Relaxed structures from a DFT study of HfCp(NMe2)3 adsorbed on amorphous Si3N4 with 4.3 NH2 and 4.3 NH per nm²

They can include metastable forms and reference structures, such as a clean host or a free molecule. Learned potentials proposed many of the starting structures, and made any amorphous part.

A slab (C11H51HfN49Si31), relaxed in r2SCAN+rVV10 with the first 39 atoms held:
143
Lattice="10.7284 0 0 0.5929 10.8538 0 0 0 33" pbc="T T F"
H 2.188 4.547 5
H 5.754 2.33 5.18
H 10.494 4.261 5.169
H 3.997 7.335 5.398
H 6.981 8.052 5.417
H 3.483 2.948 5.589
H 6.258 10.457 5.727
H 5.228 4.859 5.786
Si 1.007 4.577 5.898
H 1.956 8.568 6.009
H 10.335 1.802 6.179
N 3.734 6.919 6.282
Si 5.192 1.868 6.478
N 3.711 2.662 6.536
N 8.811 6.255 6.483
H 2.967 10.382 6.474
N 5.474 0.144 6.553
H 8.732 0.884 6.606
H 11.187 8.916 6.608
N 0.959 6.191 6.706
Si 7.428 7.49 6.714
N 8.138 0.096 6.828
Si 4.791 5.75 6.882
Si 2.231 7.385 6.867
N 10.335 8.554 7.019
N 1.193 3.546 7.276
Si 10.277 6.88 7.401
N 3.258 10.443 7.433
Si 10.619 2.415 7.501
N 6.178 6.616 7.522
Si 6.697 0.455 7.707
N 6.376 2.136 7.84
Si 2.889 3.427 7.774
Si 9.291 9.658 7.783
Si 8.696 4.95 7.914
N 7.897 8.588 7.904
N 9.094 3.269 7.985
N 3.942 4.813 8.137
N 2.371 7.853 8.543
Si 2.251 0.795 8.613
N 0.53 1.14 8.569
Si 3.472 9.262 8.639
Si 7.492 3.035 8.842
N 9.801 5.965 8.787
N 7.274 4.75 8.895
N 3.071 2.262 8.996
N 4.973 8.641 8.992
Si 6.622 8.93 9.006
Si 6.406 6.204 9.217
N 7.099 10.532 9.342
N 9.645 10.509 9.31
Si 3.915 5.085 9.822
N 3.391 10.563 9.811
Si 10.517 0.263 9.905
Si 1.999 7.075 10.113
N 6.945 7.64 10.136
N 4.996 6.276 10.226
N 2.3 5.344 10.278
Si 10.058 5.745 10.447
N 7.773 2.473 10.466
Si 8.425 10.29 10.495
Si 3.637 2.439 10.623
N 4.63 3.779 10.61
Si 4.781 7.948 10.633
N 0.951 9.678 10.629
N 10.534 4.109 10.818
N 0.411 7.045 10.761
N 3.076 8.022 11.143
N 4.717 1.247 11.225
N 10.446 1.351 11.28
Si 9.423 2.788 11.273
N 8.959 8.818 11.34
Si 4.325 10.701 11.275
Si 1.466 4.261 11.402
Si 10.636 8.549 11.422
Si 6.423 1.751 11.519
H 5.027 4.051 11.501
N 8.75 6.029 11.507
N 2.208 2.685 11.582
Si 7.887 7.475 11.56
N 5.223 9.288 11.693
N 7.252 0.282 11.855
Si 2.133 9.356 11.854
H 6.186 9.572 11.851
H 8.505 5.261 12.125
Si 1.241 1.399 12.235
N 2.908 10.834 12.328
H 7.643 0.089 12.765
N 6.219 2.755 12.888
N 8.988 3.255 12.889
N 0.85 8.785 12.887
N 1.604 4.968 12.964
N 6.942 7.354 12.968
H 6.794 3.559 13.084
H 1.288 5.919 13.084
H 6.192 7.973 13.233
H 8.444 2.595 13.433
H 5.335 2.758 13.371
H 9.825 3.472 13.422
H 0.975 8.099 13.618
N 0.751 1.837 13.836
H 1.351 4.391 13.755
H 7.329 6.889 13.782
H 3.834 8.732 14.107
H 8.823 9.462 14.137
H 10.671 1.328 14.174
H 4.417 6.399 14.233
H 9.479 5.892 14.307
H 6.363 10.522 14.32
H 1.493 1.72 14.516
H 9.71 7.595 14.715
C 8.349 9.82 15.041
C 9.492 6.615 15.138
C 7.052 10.373 15.139
C 4.058 8.816 15.18
C 4.679 6.532 15.294
H 4.335 9.852 15.376
H 7.823 4.56 15.543
H 5.467 5.812 15.531
N 5.105 7.898 15.572
H 3.124 8.609 15.727
H 10.333 6.33 15.792
H 3.791 6.264 15.887
N 8.237 6.62 15.865
C 8.903 9.765 16.345
C 7.975 5.277 16.366
Hf 6.953 8.156 16.401
C 6.801 10.657 16.503
H 9.877 9.374 16.601
H 5.3 0.223 16.911
H 8.822 4.905 16.962
H 7.09 5.26 17.004
C 7.947 10.283 17.249
H 4.428 7.695 18.239
N 6.515 7.564 18.302
H 8.064 10.37 18.319
H 8.562 7.34 18.726
C 5.229 7.53 18.962
C 7.595 7.329 19.238
H 5.056 6.559 19.451
H 7.495 6.348 19.727
H 5.148 8.3 19.746
H 7.628 8.087 20.036

A slab (C11H51HfN49Si31), relaxed in r2SCAN+rVV10 with the first 39 atoms held:
143
Lattice="10.7284 0 0 0.5929 10.8538 0 0 0 33" pbc="T T F"
H 2.188 4.547 5
H 5.754 2.33 5.18
H 10.494 4.261 5.169
H 3.997 7.335 5.398
H 6.981 8.052 5.417
H 3.483 2.948 5.589
H 6.258 10.457 5.727
H 5.228 4.859 5.786
Si 1.007 4.577 5.898
H 1.956 8.568 6.009
H 10.335 1.802 6.179
N 3.734 6.919 6.282
Si 5.192 1.868 6.478
N 3.711 2.662 6.536
N 8.811 6.255 6.483
H 2.967 10.382 6.474
N 5.474 0.144 6.553
H 8.732 0.884 6.606
H 11.187 8.916 6.608
N 0.959 6.191 6.706
Si 7.428 7.49 6.714
N 8.138 0.096 6.828
Si 4.791 5.75 6.882
Si 2.231 7.385 6.867
N 10.335 8.554 7.019
N 1.193 3.546 7.276
Si 10.277 6.88 7.401
N 3.258 10.443 7.433
Si 10.619 2.415 7.501
N 6.178 6.616 7.522
Si 6.697 0.455 7.707
N 6.376 2.136 7.84
Si 2.889 3.427 7.774
Si 9.291 9.658 7.783
Si 8.696 4.95 7.914
N 7.897 8.588 7.904
N 9.094 3.269 7.985
N 3.942 4.813 8.137
N 2.371 7.853 8.543
Si 2.26 0.796 8.615
N 0.538 1.138 8.563
Si 3.486 9.26 8.629
Si 7.497 3.03 8.838
N 9.803 5.959 8.788
N 7.273 4.739 8.888
N 3.075 2.262 8.999
N 4.979 8.626 9
Si 6.64 8.915 9.04
Si 6.428 6.201 9.217
N 7.099 10.531 9.344
N 9.642 10.523 9.316
Si 3.916 5.101 9.821
N 3.423 10.559 9.806
Si 10.522 0.269 9.899
Si 1.958 7.068 10.1
N 7.044 7.588 10.094
N 5.014 6.283 10.248
N 2.289 5.347 10.265
N 7.787 2.462 10.46
Si 10.032 5.742 10.452
Si 8.421 10.341 10.511
Si 3.647 2.451 10.625
N 4.628 3.795 10.6
Si 4.702 7.942 10.616
N 0.961 9.682 10.61
N 10.529 4.115 10.841
N 11.104 7.055 10.763
N 3.033 7.992 11.137
N 4.737 1.273 11.243
N 10.477 1.354 11.274
Si 9.432 2.776 11.282
Si 4.378 10.707 11.255
Si 1.468 4.266 11.401
Si 10.632 8.577 11.423
N 8.956 8.87 11.38
Si 6.445 1.78 11.541
H 5.071 4.047 11.475
N 8.708 6.014 11.502
N 2.22 2.694 11.587
Si 7.916 7.51 11.551
N 5.256 9.281 11.585
Si 2.144 9.363 11.831
N 7.378 0.394 11.899
Si 1.265 1.397 12.23
H 8.62 5.351 12.265
N 2.942 10.828 12.313
H 5.757 9.103 12.448
H 7.853 10.678 12.724
N 6.203 2.837 12.864
N 9.003 3.198 12.916
N 0.862 8.814 12.876
N 1.629 4.984 12.957
N 7.041 7.648 13.018
H 1.322 5.939 13.074
H 6.885 3.519 13.158
H 5.316 2.884 13.338
H 8.54 2.45 13.423
H 9.85 3.415 13.434
H 6.462 6.898 13.363
H 0.966 8.149 13.629
N 0.789 1.814 13.843
H 1.393 4.415 13.758
H 4.107 7.001 13.793
H 7.43 8.171 13.797
H 10.74 1.262 14.187
H 9.502 9.867 14.285
H 4.135 10.596 14.378
H 1.551 1.718 14.507
H 3.586 8.529 14.509
H 5.944 0.894 14.596
C 3.91 7.516 14.746
H 9.322 7.507 14.831
H 5.769 5.602 15.001
H 7.96 0.205 15.203
H 3.064 6.983 15.211
C 9.053 10.092 15.264
C 4.66 10.795 15.304
C 5.333 0.552 15.419
N 5.067 7.518 15.62
N 8.136 9.05 15.692
C 8.864 7.791 15.792
C 5.444 6.143 15.907
H 9.892 10.192 15.973
H 8.207 6.972 16.096
H 4.591 5.578 16.314
Hf 6.194 9.054 16.407
H 9.675 7.859 16.534
H 6.252 6.096 16.639
C 4.184 10.53 16.613
C 5.643 0.673 16.796
H 3.248 10.048 16.86
H 6.551 1.088 17.211
C 4.56 0.139 17.537
N 6.574 8.247 18.241
H 4.652 7.422 18.434
H 8.518 9.009 18.429
H 4.497 0.078 18.613
C 5.532 7.64 19.044
C 7.744 8.542 19.04
H 5.873 6.694 19.491
H 8.166 7.628 19.484
H 5.218 8.293 19.875
H 7.511 9.224 19.874
